Computed values

Formula  System  Theory  Closest-contact distance between adsorbate Hf and surface Se atoms not bonded to each other [angstrom]  Largest Δd(Hf-Cl) on adsorption [angstrom]
HfCl4 adsorbed on monolayer MoSe2 (freestanding)  associative (non-dissociative) adsorption at 0.66 nm⁻²  r2SCAN+rVV10  3.92  0.005